LDA predicts that an atomically thin sheet of SnS2 has an electron affinity of 5.5 eV.